Calculated properties

formula & system & method & remark & result \\
\hline
slab model of the orthorhombic Pca21 Hf$_{0.5}$Zr$_{0.5}$O$_2$ (101) surface (free-standing, 6 cation layers) & adsorbate-free, polar along c, Hf and Zr ordered in alternate layers & HSE06 on r²SCAN+rVV10 geometries & not checked against measurements; the k-mesh can miss a band edge & ionization potential (IP) on the positive-polarization side 6.63 eV; ionisation potential at the negatively polarised face 7.60 eV; electron affinity χ of the positively poled surface 1.87 eV; EA of the negatively polarized surface 2.85 eV; calculated band-gap energy (counting any surface states) 4.76 eV \\
a free-standing (011) film of 8 cation layers cut from monoclinic (P21/c) ZrO2 & bare & HSE06 on r²SCAN+rVV10 geometries & not checked against measurements; the k-mesh can miss a band edge & average ionization potential of the two surfaces 6.99 eV; electron affinity E$_{vac}$ − E$_C$ (avg. of both sides) 1.70 eV; calculated band-gap energy (counting any surface states) 5.28 eV \\
slab model of the orthorhombic Pca21 HfO$_2$ (001) surface (free-standing, 6 cation layers) & polarization axis c, -3% applied biaxial strain, 1 OH⁻ bound to the positively poled surface and as many H⁺ to the negatively poled one per 25 Å² cell & r²SCAN+rVV10 & not checked against measurements; sensitive to the arrangement of H; the k-mesh can miss a band edge & ionization potential (IP) on the positive-polarization side 6.12 eV; ionisation potential at the negatively polarised face 6.70 eV; electron affinity χ of the positively poled surface 2.73 eV; EA of the negatively polarized surface 3.30 eV; calculated band-gap energy (counting any surface states) 3.39 eV \\
6-cation-layer free-standing (10$\bar{1}$0) slab of hexagonal wurtzite GaN (P63mc) & zero adsorbate coverage & one-shot HSE06 on r²SCAN+rVV10 orbitals and geometries & not checked against measurements; the k-mesh can miss a band edge & average ionization potential of the two surfaces 6.50 eV; electron affinity E$_{vac}$ − E$_C$ (avg. of both sides) 3.63 eV; calculated band-gap energy (counting any surface states) 2.86 eV \\